- Al5InTe3Se3, free-standing 2D crystal, isotropic in-plane strain of +2%: PBEsol (remark: doubtful) ionization potential 5.35 eV
- ZrSn2S6, free-standing 2D crystal, isotropic in-plane strain of -0.5%: PBEsol ionization potential 6.63 eV